crystal  system  theory  remark  result
CNH* dissociation into NH* and C* on Mo(110)  -  r2SCAN+rVV10//rev-vdW-DF2  the same calculation in rev-vdW-DF2 missed its lab check  activation energy (E$_a$) relative to the adsorbed reactant state 0.99 eV
reaction Ru(acac)2(CO)2* → Ru(acac)(CO)2* + acac* on Ru(0001) precovered with 1.3 acac per nm²  1.59 nm² cell, acac: acetylacetonate  RPBE//rev-vdW-DF2  the barrier may be too high, as the path starts above the reactants' lowest state; the saddle is mainly another motion than the bond's breaking; the reactant is unbound in this method, so this means little  activation energy (E$_a$) relative to the adsorbed reactant state 0.68 eV
the reaction cyclo[CH2CH2CH2CHCH]* → cyclo[CH2CH2CHCHCH]* + H* on Ir(111)  -  r2SCAN+rVV10//rev-vdW-DF2  the same calculation in rev-vdW-DF2 missed its lab check  activation energy (E$_a$) relative to the adsorbed reactant state 0.48 eV; transition-state energy referenced to the vapour-phase reactant -1.36 eV
surface dissociation step RhH(PF$_3$)$_3$* + * → Rh(PF$_3$)$_3$* + H* on Al/Rh-terminated RhAl(110)  -  optB88-vdW//rev-vdW-DF2  the same calculation in rev-vdW-DF2 missed its lab check  activation energy (E$_a$) relative to the adsorbed reactant state 0.10 eV